Simulation summary

GGA-PBEsol gives Sc<sub>2</sub>ZrGaC [P4/mmm] a volume of 17 Å³/atom.
r2SCAN+SOC predicts that Y<sub>6</sub>C<sub>2</sub>NO<sub>3</sub> [C2/m] (under 4 GPa pressure) has a volume of 15 Å³/atom.
GGA-PBEsol predicts that YRh3Sn2 [P6mm] has an elastic constant C33 of 263.5 GPa, an elastic constant C44 of 62.12 GPa, a Drude plasma energy (mean over directions) of 4.410 eV, a Drude plasma energy (in the basal plane) of 2.969 eV, a Drude plasma energy (along c) of 6.380 eV and a resistivity times mean free path, ρλ (mean over directions) of 19.69 10⁻¹⁶ Ω m².
PET-MAD-S 1.6 (machine-learned potential) gives ordered K<sub>0.5</sub>Na<sub>0.5</sub>Mg<sub>0.25</sub>Zn<sub>0.75</sub>P [Fmm2] a transverse speed of sound in a polycrystal of 2.690 km/s and an elastic Debye temperature of 318.0 K.
LDA+SOC predicts that MnZn<sub>5</sub> [Cmmm] has a net magnetic moment of 0.4 μB/atom.
GGA-PBEsol predicts that MgInGaTe2S2 [P1] (remark: without LO-TO splitting) has a highest zone-center phonon frequency of 336 cm-1.
GGA-PBEsol predicts that Mg<sub>2</sub>La [Fd-3m] (using the Mg<sub>2</sub>Y cell parameters) (remark: without LO-TO splitting) has a highest zone-center phonon frequency of 337 cm-1.
DFT-LDA predicts that ScSbO<sub>4</sub> [Cmmm] ([010] axis strained uniaxially by -0.8%) has a theoretical band gap of 1.6 eV.